Simulation summary

[rev-vdW-DF2//r²SCAN+rVV10] bulk PbF2 (space group Fm-3m), etch reaction PbF2(s) + 2 NH3(g) → PbF2(NH3)2(g) (remark: only r2SCAN+rVV10 has a lab check's verdict): overall reaction energy per atom removed = 0.83 eV